Simulation summary

WReB (Fmmm), (110) surface, 6.1 Å film
functional: GGA-PBE
density of states N(E) averaged over approximately E$_F$ ± 0.2 eV: 0.843 states/eV per atom

SnGe$_4$STe$_4$ (R3m, rhombohedral)
functional: DFT-LDA
formation enthalpy: -0.15 eV/atom

ilmenite-type LiNbO3 (R-3), Na substituting for Li, 1 in 8
functional: DFT-LDA
remark: doubtful: it includes the strain energy of another functional's geometry
energy of substitution: 0.48 eV

InS (C2/m, monoclinic), two-dimensional crystal, layer count 2
functional: DFT-LDA
electron affinity χ: 4.20 eV

WHfS$_2$Te$_2$ (P3m1, trigonal), bismuth-for-tellurium substitution (Bi$_{\mathrm{Te}}$) (next to 3 W), 1-in-8 replacement
functional: PET-OMAD-S (machine-learned potential)
remark: doubtful: it includes the strain energy of another functional's geometry
energy of substitution: 0.98 eV

CdZnSeTe (P3m1), (11-20) surface, 4.4 Å film
functional: GGA-PBE
⟨d$_{NN}$⟩: 2.509 angstrom
distance between the top and bottom atomic planes of the slab: 2.633 angstrom
shortest interatomic distance d$_{min}$: 2.417 angstrom

La$_4$TeS$_3$O$_4$ (Cm, monoclinic)
functional: GGA-PBE
E$_{mix}$ (ref. LaSO and LaTeO, both Cmce): 5.350 meV/atom

15R-SiC, neutral interstitial carbon (C$_{\mathrm{i}}$), carbon-rich, 40 atoms/cell
functional: GGA-PBEsol
formation energy: 6.60 eV

9R-ZnS (R3m, rhombohedral)
functional: HSE
calculated direct band gap: 3.695 eV
experimental value: ZnS (cubic, F-43m): band gap = 3.67 eV (298 K)

ZnGeO$_3$ (R32, rhombohedral)
functional: MACE-MPA-0 (machine-learned potential)
mean atomic volume: 10.2 Å^3/atom

LaNi2P2 (I4/mmm), (100) surface, 8.0 Å film
functional: DFT-LDA
density of states N(E) averaged over approximately E$_F$ ± 0.2 eV: 0.680 states/eV per atom

Cu$_3$Sn (P6$_3$/mmc, hexagonal)
functional: DFT-LDA
density of states N(E) averaged over approximately E$_F$ ± 0.4 eV: 0.253 states/eV per atom

BiSbTe$_3$ (R3m, rhombohedral), two-dimensional crystal, 1 monolayer
functional: r2SCAN+D4
CBM effective mass: 0.11 m_0

FeCoNi (P3m1, trigonal), neutral nickel-on-iron antisite defect (Ni$_{\mathrm{Fe}}$), supercell of 27 atoms
functional: GGA-PBE
density of states N(E) averaged over approximately E$_F$ ± 0.4 eV: 1.185 states/eV per atom
spin polarisation of the electronic states near the Fermi level: -60.25 %
M$_{tot}$ per cell: 41.66 μ_B
maximum site-projected spin moment: 2.555 μ_B

GeO2, (101) film, about 7 Å thick, with S for the outermost O
functional: LAK
electron affinity χ: 4.88 eV

NiPtMn$_2$ (I4/mmm, tetragonal)
functional: GGA-PBEsol
remark: not the ground state
magnetic moment per atom: 2.19 μB/atom

ScGeBiTe$_4$ (R3m, rhombohedral), two-dimensional crystal, 1 monolayer
functional: r²SCAN
remark: doubtful
electron affinity χ: 4.96 eV

Ta$_3$CN$_2$(010) (Amm2, orthorhombic), 9.1-Å-thick slab
functional: GGA-PBEsol
⟨d$_{NN}$⟩: 2.042 angstrom
distance between the top and bottom atomic planes of the slab: 8.165 angstrom
shortest interatomic distance d$_{min}$: 1.972 angstrom

NiCr$_2$Te$_4$(001) (C2/m, monoclinic), 11.9-Å-thick slab
functional: WC
remark: doubtful: it includes the strain energy of another functional's geometry
surface energy: 1.04 J/m^2

ZrNbP(001) (Pnma, orthorhombic), 12.4-Å-thick slab
functional: GGA-PBEsol
calculated electronic band gap: 0.00 eV

SiSn (Cm, monoclinic)
functional: AM05
density of states N(E) averaged over approximately E$_F$ ± 0.4 eV: 0.134 states/eV per atom

Hf$_2$TiC$_3$(010) (Cmmm, orthorhombic), 6.8-Å-thick slab
functional: GGA-PBEsol
surface energy: 1.99 J/m^2

LuTiB$_4$ (Immm, orthorhombic)
functional: DFT-LDA
density of states N(E) averaged over approximately E$_F$ ± 0.4 eV: 0.230 states/eV per atom

CoAg(11$\bar{2}$0) (R$\bar{3}$m, rhombohedral), 6.8-Å-thick slab
functional: PET-OMat-S (machine-learned potential)
surface energy: 1.07 J/m^2